{"formula": "MgNi2Al", "sg": "Fm-3m", "xc": "HSE06", "DOS within ~0.2 eV of EF [states/eV per atom]": 0.405, "average Fermi velocity [10⁵ m/s]": 8.061}